calcium nickel fluoride CaNi8F24 (space group R32), wavelength: 555, thickness: 200 / r²SCAN, for the best-conducting or the mean polarisation / lowest plasmon energy for the electric field along the most conductive direction or averaged over directions: 2.06 eV
CoTi2NbS6 (space group R-3) / r²SCAN, for the best-conducting or the mean polarisation (remark: above a zero of ε1 at 0.76 eV that is too damped to count) / lowest plasmon energy for the electric field along the most conductive direction or averaged over directions: 21.16 eV
Cu2SCl (space group P-4m2) / r²SCAN, for the best-conducting or the mean polarisation / lowest plasmon energy for the electric field along the most conductive direction or averaged over directions: 1.98 eV
lanthanum samarium thorium nitride LaSm2Th4N7 (space group P1) / r²SCAN, for the best-conducting or the mean polarisation / lowest plasmon energy for the electric field along the most conductive direction or averaged over directions: 2.08 eV